{"compound": "the aqueous cleavage of the Y-O bond of YF2(H2O)-OY(OH)2(H2O) (a cluster model of Y2O3) by HF with H3O⁺", "system": "3 further explicit waters, etchant at 1 mol/L, its parts already together, a path on which the metal first binds the new group", "method": "ωB97M-V/C-PCM//B3LYP-D4", "remark": "this method missed its lab check; includes the metal's uptake of water; the metal may hold too few waters; forms with a further bridge, which can be much lower, were left out", "G(reactant complex) − G(separated reactants) at 25 °C [kJ/mol]": -248.9, "free energy of the Y–F bond-forming transition state TS1 relative to the isolated reactants at 25 °C [kJ/mol]": -227.2, "ΔG_TS2 relative to the free reactants (Y-O breaking, T = 25 °C) [kJ/mol]": -250.7, "Gibbs free energy of the product complex relative to the separated reactants at 25 °C [kJ/mol]": -274.2}